the gas-phase oxidative addition Ru(cymene) + NH3 → RuH(cymene)(NH2) (cymene: p-cymene) was studied in PBE0-D3(BJ)//ωB97X-D3(BJ) (ωB97X-V for some structures) (remark: the same calculation in ωB97M-V missed its lab check on transition metals' reaction enthalpies), where its enthalpy of reaction at 298 K equals -169.6 kJ mol⁻¹.
The band of the antisymmetric deformation of SiH3 bonded to Si (2 modes per cell) at the reacting site after the step SiH2(g) + H* → SiH3* (at a surface Si atom at a step's edge; with very narrow terraces) on H-covered 4H-SiC(000-1) with bilayer steps (2.6 nm² cell) was studied in DFT-PBEsol (remark: not checked against measurements; the product may have lower forms; rough, from few k-points), where its total in-plane IR intensity per cell (both components added) equals 100 km/mol.
Within DFT (r2SCAN), a pair made of substitutional arsenic on the silicon site and hydrogen in an interstitial position in alpha-quartz SiO2 [P3221] (charge 0, atom: O with 1 H at 0.97 Å and 1 Si at 1.60 Å, 1.0 Å from the defect) is found to have a ground-state partial charge on oxygen from Bader analysis of -1.50 e and a shift in the QTAIM atomic charge of O from its value in the defect-free crystal of 0.12 e.
A vacancy on the oxygen sublattice in zircon (ZrSiO4) (charge 0, atom: Si with 3 O at 1.67 to 1.68 Å, 1.4 Å from the defect) was studied in DFT (r2SCAN) (remark: the vacancy's electrons may be shared out unevenly), where its ground-state partial charge on silicon from Bader analysis equals 1.92 e and its shift in the QTAIM atomic charge of Si from its value in the defect-free crystal equals -1.27 e.
Within optB88-vdW//rev-vdW-DF2, Rh(cod) adsorbed on Rh(111) (cod: 1,5-cyclooctadiene) (remark: the same calculation in rev-vdW-DF2 missed its lab check) is found to have a formation energy relative to Rh(s), CH4(g) and H2(g) of 6.62 eV.
Within HSE06 on r2SCAN geometries, an In atom (bonded to 5 O; 3.75 Å from the defect) at an O vacancy (charge 0; the missing O was bonded to 1 Ga and 3 Zn; nearest metals Ga at 1.6 Å, Zn at 1.7 Å, Zn at 2.5 Å, Zn at 2.6 Å and Zn at 3.7 Å) in InGaZnO4 (amorphous, low density, 5.24 g/cm³) (remark: such values missed their lab check, which had only other elements; a learned potential made the glass) is found to have a ¹¹⁵In nuclear quadrupole coupling constant (C_Q) of 199 MHz.
Within r2SCAN+rVV10 on r2SCAN geometries, the recoil ejection of F from the surface of pristine Si(100) in the p(2×2) buckled-dimer reconstruction after an uptake of 3.4 HF nm⁻² (1.18 nm² slab at 0 K, outermost F launched along the outward normal, 1 bond to substrate Si) (remark: the same calculation in r2SCAN missed its lab check on differences between elements' cohesive energies) is found to have an energy to remove a neutral F atom to infinity without relaxation of 5.84 eV.
Al(CH3)2Cl2* → Al(CH3)2Cl* + Cl* on Al/Ni-terminated NiAl(110) was studied in optB88-vdW//rev-vdW-DF2 (remark: the same calculation in rev-vdW-DF2 missed its lab check), where its Ea from the adsorbed reactant equals 0.35 eV.
the aqueous cleavage of the Si-Si bond of Si(SiH3)F2-SiH3 (a cluster model of silicon) by HF with HCl (3 further explicit waters, etchant at 1 mol/L, its parts already together, associative path) was studied in LC-ωPBE-D3(BJ)/SMD//B3LYP-D4 (remark: this method missed its lab check; the change with temperature is unreliable), where its decadic logarithm of the Eyring–Polanyi rate per bond in s⁻¹ at 80 °C with the pre-formed etchant complex at 1 mol dm⁻³ equals -6.8.
Within optB88-vdW//r2SCAN+rVV10, the reaction O-H* + B2H6 → O-B2H5* + H2 on amorphous Al2O3 with 7.2 OH/nm² (A = 1.11 nm² per cell) (remark: r2SCAN+rVV10 missed its lab check on barriers; a higher saddle may lie on the way; includes a surface proton's move; one patch of a glass that a learned potential made; other bonds change too; the slab has a lower form) is found to have an activation barrier from the adsorbed state of 0.75 eV.
interstitial Mo in a-SiCN:H with 39 at.% H (charge: 0, configurational average over supercells) was studied in DFT (r2SCAN) (remark: the glass is a bond-switching model; an electronic state is unsure; a saddle is unconfirmed; charge or spin leaves the guest in some cells), where its Bader charge of molybdenum (Mo) at the saddle point of the diffusion hop equals 0.91 e, its saddle-point net spin moment for migration equals 2 μ_B, its Mo nearest-neighbor distance at the top of the migration barrier equals 1.67 Å and its network deformation energy of the glass in the activated state of the diffusion hop equals 8.51 eV.
Fe on Hf's site in HfZrO4 [Cmmm] was studied in r2SCAN with HSE06 band edges (remark: a further charge may be stable; a charge may not be stable; the carriers may be the host's own; this method missed its lab check), where its lowest thermodynamically stable charge state equals -3 e.
F interstitial in amorphous In-Ga-Zn-O (In:Ga:Zn = 1:2:1) (site where it relaxes to a fluoride ion in charge state -1, F coordinated to two Ga atoms at 1.90 and 2.10 Å, EF at the CBM, relative to ½F2) was studied in DD-PBE0 (remark: a learned potential made the glass; not checked against measurements; one site in one model; includes a lasting rearrangement of the glass), where its defect formation energy E^f[X^q] for q = -1 equals -3.87 eV.
Copper in an interstitial position in ZnO (q = +1, defect density 1×10²⁰ cm⁻³, without phonon-carrier scattering) was studied in HSE06 (partly with r2SCAN force constants) + T-matrix and Boltzmann transport (remark: the same calculation in r2SCAN missed its lab check on dopants that give free carriers; the defect's scattering is probably a little low; the longest shear waves are probably too slow), where its ⟨τph-def⁻¹⟩ at 0.5 THz (IFC perturbation only) equals 0.035 ns⁻¹ and its ⟨τph-def⁻¹⟩ at 1 THz (IFC perturbation only) equals 0.31 ns⁻¹.
Within binary-encounter-Bethe (BEB) theory on Hartree-Fock orbitals with an ωB97M-V threshold, gaseous B(NH2)3 (name: triaminoborane) (remark: not checked against measurements) is found to have a ⟨σ_ion v⟩ for Maxwellian electrons at kT_e = 2 eV of 3.7e-16 m³/s, a ⟨σ_ion v⟩ for Maxwellian electrons at kT_e = 3 eV of 2.5e-15 m³/s, a ⟨σ_ion v⟩ for Maxwellian electrons at kT_e = 5 eV of 1.4e-14 m³/s and a ⟨σ_ion v⟩ for Maxwellian electrons at kT_e = 10 eV of 6.8e-14 m³/s.
the gas-phase dissociative ionization e⁻ + Ta(O)Me → TaMe + O⁺ + 2 e⁻ was studied in PBE0-D3(BJ)//ωB97X-D3(BJ) (remark: not checked against measurements), where its thermodynamic energy threshold E_thr at 0 K equals 21.81 eV.
Substitutional selenium on the oxygen site in o-HfO2 [Pca21] (site 4a (3 Hf, 1 O neighbours, ⟨d⟩ = 2.21 Å), growth regime that favours it most, Δμ(Se) = 0 eV, Δμ(O) = -3.35 eV) was studied in r2SCAN with HSE06 band edges (remark: not checked against measurements), where its charge-state +3 formation energy (EF at the VB maximum) equals -1.29 eV, its charge-state +2 formation energy (EF at the VB maximum) equals -0.45 eV, its charge-state +1 formation energy (EF at the VB maximum) equals 1.63 eV, its charge-state 0 formation energy (EF at the VB maximum) equals 3.58 eV and its E_form (EF at midgap) equals 3.58 eV.
An In atom (bonded to 6 O; 3.53 Å from the defect) at an O vacancy holding two H (charge +2; as one H on metal and a hydroxyl; the missing O was bonded to 1 In and 3 Zn; nearest metals Zn at 1.9 Å, Zn at 2.0 Å, Zn at 2.4 Å, In at 2.6 Å and Ga at 3.1 Å) in amorphous In-Ga-Zn-O (In:Ga:Zn = 1:1:4) was studied in DFT (r2SCAN) (remark: such values missed their lab check, which had only other elements; a learned potential made the glass), where its ¹¹⁵In nuclear quadrupole coupling constant (C_Q) equals 109 MHz and its η (EFG) equals 0.45.
a shorted capacitor of wurtzite Al0.67Sc0.33N (0001) between Pt(111) electrodes (8 cation planes thick, ordered alloy with zigzag chains of the rarer cation, fcc Pt strained to fit the film, abrupt single-domain model, with 1/3 N removed for each outermost cation at its top interface) was studied in PBEsol on r2SCAN+rVV10 geometries (remark: not checked against measurements; a band edge may be pinned at the Fermi level; such voltages were far off in lab checks, mostly with the wrong sign), where its built-in bias from the top-minus-bottom electron barrier difference at zero electric displacement equals -0.91 V.
the second transition state in the aqueous cleavage of the Si-O bond of Si(CH3)-O at a corner of the cage Si4O6, whose other corners bear H (a cluster model of a low-k organosilicate) by HF with H3O⁺ (3 further explicit waters, etchant at 1 mol/L, its parts already together, associative path; at this point: Si-O breaks and 2 H transfers) was studied in B3LYP-D4/C-PCM, where its r(Si–O_leaving) equals 1.924 Å and its magnitude of the unstable-mode frequency equals 363 cm^-1.
a vertical heterostructure of anti-aligned MoS2 (bottom, AbA) and WS2 (top, BaB) monolayers (stacking sequence read from the bottom up, capital letters denote anions, lattice-matched by strain) was studied in rev-vdW-DF2 (remark: not checked against measurements), where its valence-band maximum (VBM) vs. vacuum above the slab equals -5.628 eV and its conduction band edge with respect to the vacuum level above the slab equals -4.390 eV.
A surface N atom (bonded to 2 H and Si, and to Hf of the adsorbate; 0.1 Å above the adsorbate-free surface's top heavy atom) beside the adsorbed product of the step N-Hf(NEtMe)3* + NH3 → N-Hf(NH2)(NEtMe)2* + HNEtMe (earlier: Hf(NEtMe)4 binds at N-H and loses NEtMe as HNEtMe) on β-Si3N4(0001) with 6.0 NH2 and 6.0 NH per nm² (coverage 0.67 per nm²) was studied in PBEsol ΔSCF on r2SCAN+rVV10 geometries (remark: its lab check passed, but had no case like this; the product may have lower forms), where its N 1s core-level binding energy (CLBE, from the surface's pre-adsorption vacuum level, aligned to one measured peak) equals 402.58 eV and its ΔBE(N 1s) vs. the substrate peak equals 2.03 eV.
the surface reaction CH2OH* → HCHO* + H* on the Ni-terminated δ-Ni2Si(100) surface (axes b < a < c) was studied in r2SCAN+rVV10//rev-vdW-DF2 (remark: not checked against measurements), where its reaction energy relative to isolated adsorbed species, without coadsorbate interactions equals -0.07 eV.
IrTe2 [C2/m] (r2SCAN-relaxed structure, b < c < a) was studied in r2SCAN + Boltzmann transport with a constant relaxation time (remark: this method missed its lab check on Hall coefficients for a constant mean free path; so anisotropic that a polycrystal's value can lie far from the mean), where its directional mean of the ordinary Hall coefficient for ωcτ ≪ 1 at 295 K (RH < 0 for electrons) equals -1.82 ×10⁻¹⁰ m³/C.
zinc- and silicon-codoped wurtzite AlN, with 16.7% and 16.7% of cation sites occupied, respectively ((0001) layer biaxially strained by +1%, one Al32Zn8Si8N48 quasirandom cell, no configurational averaging) was studied in DFT (LDA) (remark: not checked against measurements), where its ε⊥(0) relative to c at fixed strain equals 9.06 and its clamped static relative permittivity along the c axis equals 10.24.
the gas-phase reaction NbF4(NHMe) → NbF4 + NHMe was studied in a collision-limit estimate on PBE0-D3(BJ) (remark: not checked against measurements), where its upper-limit estimate of log10(k∞ / s⁻¹) at T = 200 °C equals -15.3, its upper-limit estimate of log10(k∞ / s⁻¹) at T = 300 °C equals -9.3 and its upper-limit estimate of log10(k∞ / s⁻¹) at T = 400 °C equals -5.0.
Within DFT (r2SCAN), Se-doped GaAs (F-43m, 8.1×10²⁰ cm⁻³, 3.7% of As sites substituted) (periodic charge-neutral doping, pristine r2SCAN lattice constants, SOC not included) (remark: not checked against measurements) is found to have a band velocity renormalization v/v_undoped at the Fermi surface (corrected for Brillouin-zone folding) of 0.96, a Fermi-surface spectral weight of the unfolded band of 95 %, a Se contribution to the band at the Fermi level of 4.3 % and a host band weight on the substitution site before doping (at the Fermi surface) of 1.4 %.
gaseous FeH2(CO)2⁻ (doublet, anion of: dicarbonyldihydridoiron) was studied in ωB97X-D3(BJ), where its centre-to-ligand Fe–H distance equals 1.592 Å, its centre-to-ligand Fe–C distance equals 1.758 Å, its C–Fe–C angle equals 101 deg, its smallest angle between Fe–C and Fe–H bonds at the same Fe atom equals 88 deg, its maximum bond angle θ(C-Fe-H) equals 171 deg and its H–Fe–H angle equals 83 deg.
Within DFT (r2SCAN), a Zn atom (bonded to 4 O; 2.55 Å from the defect) at interstitial H (charge +1; as a hydroxyl; nearest metals Zn at 2.5 Å, In at 2.7 Å, In at 2.8 Å, In at 3.2 Å and In at 3.2 Å) in amorphous In-Ga-Zn-O (In:Ga:Zn = 2:1:1) (remark: such values missed their lab check; a learned potential made the glass) is found to have a ⁶⁷Zn quadrupolar coupling constant C_Q of 20.5 MHz and a η (EFG) of 0.79.
Within rev-vdW-DF2, N_Si in free-standing monolayer MoSi2N4 (remark: not checked against measurements) is found to have a formation energy when neutral (from N2 gas and diamond-structure Si) of 8.82 eV.
Within optB88-vdW//rev-vdW-DF2, the reaction Mo((CH3)3CN)* → Mo* + (CH3)3CN* on Si-terminated tetragonal MoSi2(112) (remark: this method puts whole depositions too far uphill) is found to have a reaction energy relative to isolated adsorbed species, without coadsorbate interactions of 0.25 eV.
A free-standing 0.62 nm thick (111) film of Cu [Fm-3m] (3 ML thick) was studied in DFT (r2SCAN) (remark: not checked against measurements), where its E − E_bulk per atom at 0 K equals 0.355 eV atom⁻¹ and its (E − E_bulk)/A at 0 K (A the nominal surface area) equals 1.54 J/m².